Simulation summary

GGA-PBEsol run on AlCu, (110) film, about 8 Å thick, with Ni for the outermost Al finished: ⟨dNN⟩ = 2.415 angstrom, distance between the outermost atomic planes = 5.622 angstrom, distance from a substituted site to the nearest host atom in the film = 2.421 angstrom
PET-OMat-S (machine-learned potential) run on Cr2Te3 (space group R-3) finished: minimum optical phonon frequency ω_min at the Γ point (imaginary modes negative) = 77.86 cm-1
PBE+rVV10L run on ordered Bi2S1.5Te1.5 (space group Cm), neutral antisite Bi on the S sublattice (site 3 of 3), 30-atom supercell (remark: doubtful) finished: total spin magnetic moment of the cell = 0.274 μB, maximum spin magnetic moment on a single atom = 0.037 μB
GGA-PBEsol run on palladosilicide (Pd2Si), (10-10) surface, 22.2-Å-thick slab finished: DOS near EF (about ±0.2 eV) = 0.207 states/eV per atom